Simulation summary

Crystal; Symmetry; Theory; E_f [eV per atom]
GdYCu4; Imm2; r2SCAN meta-GGA; -0.22
Ba3La4O9; R3; r2SCAN meta-GGA; -3.31
Ni2RuZnGa2; P-3m1; r2SCAN meta-GGA; -0.32
SrSm2S2F4; I4/mmm; r2SCAN meta-GGA; -3.65